DFT results

Formula; Case; Method; Isotropic on-site force constant of Cu [eV/Å²]
GaSb (gallium antimonide); Cu substituting for Ga (Cu_Ga), charge -2; r2SCAN meta-GGA; 6.2